First-principles data

SbSn4Sr3 (space group #140) / r2SCAN meta-GGA / CIE L*: 77 / a* value: 1 / b* coordinate in CIELAB colour space: 4 / CIELAB chroma C*: 4